[r2SCAN] intermetallic Au2Al (Cmc2_1, No. 36), neutral Au vacancy (10-fold site), 36-atom supercell, Al-rich conditions: formation enthalpy = 0.22 eV
[mBEEF] CoBiAsO5 (P-1), neutral O vacancy (site 1 of 5), 32-atom cell, from the pure elements (remark: doubtful: it includes the strain energy of another functional's geometry): formation enthalpy = 2.63 eV
[r2SCAN] iron cobalt antimonide FeCoSb4 (P2/m, No. 10), neutral antisite Co on the Fe sublattice, 24-atom supercell, referenced to the pure elements (remark: doubtful: it includes the strain energy of another functional's geometry): formation enthalpy = -0.62 eV
[PBEsol] intermetallic BaMg11Zn (P-1, No. 2), neutral Mg vacancy (next to 2 Ba, 9 Mg and 1 Zn), 26-atom supercell, referenced to the pure elements: formation enthalpy = 0.93 eV
[HSE06] Ru3Co3Ge2Si4 (Amm2, No. 38), neutral Ru vacancy (next to 2 Co, 4 Ge, 4 Ru and 4 Si), 36-atom supercell, referenced to the pure elements (remark: doubtful: it includes the strain energy of another functional's geometry): formation enthalpy = 1.66 eV
[HSE06] ruthenium platinum oxide RuPtO4 (I4_1md, No. 109), neutral Pt vacancy, 24-atom supercell, referenced to the pure elements (remark: doubtful: it includes the strain energy of another functional's geometry): formation enthalpy = 4.73 eV
[r2SCAN] intermetallic Mn3FeAl4 (P4/mmm, No. 123), neutral Mn vacancy (next to 8 Al and 6 Mn), 32-atom supercell, referenced to the pure elements (remark: doubtful: it includes the strain energy of another functional's geometry): formation enthalpy = 0.44 eV
[PBEsol] CdZn2STe2 (I-4m2, No. 119), neutral Zn self-interstitial, 30-atom supercell, referenced to the pure elements: formation enthalpy = 1.67 eV
[r2SCAN+SOC] intermetallic SrIr5Zn7 (C2, No. 5), neutral antisite Ir on the Zn sublattice (next to 4 Ir and 6 Zn), 26-atom supercell, referenced to the pure elements (remark: doubtful: it includes the strain energy of another functional's geometry): formation enthalpy = 1.16 eV
[LDA] indium gallium antimonide In3GaSb4 (P-4m2, No. 115), neutral Sb self-interstitial, 32-atom supercell, referenced to the pure elements (remark: doubtful): formation enthalpy = 2.17 eV
[PBEsol] Ca3AsP2 (P-62m, No. 189), neutral As self-interstitial, 36-atom supercell, referenced to the pure elements: formation enthalpy = 1.26 eV
[PET-OMAD-S (machine-learned potential)] Pb2Sn2S3Te (P-1, No. 2), neutral Sn vacancy, 32-atom supercell, referenced to the pure elements: formation enthalpy = 0.83 eV
[r2SCAN+rVV10] intermetallic Ag4Al3 (R3, No. 146), neutral antisite Ag on the Al sublattice, 28-atom supercell, Ag-rich conditions (remark: doubtful: it includes the strain energy of another functional's geometry): formation enthalpy = -0.36 eV
[r2SCAN] intermetallic ZrNbZn6 (P4/mmm, No. 123), neutral Zn vacancy (next to 4 Nb and 8 Zn), 32-atom supercell, referenced to the pure elements: formation enthalpy = 2.38 eV
[r2SCAN] Ti4CSb2P (P-3m1), neutral C vacancy, 32-atom cell, from the pure elements: formation enthalpy = 2.72 eV
[PBEsol] intermetallic MgLa14Bi (P4/mmm, No. 123), neutral La vacancy (site 5 of 5), 32-atom supercell, referenced to the pure elements: formation enthalpy = 1.39 eV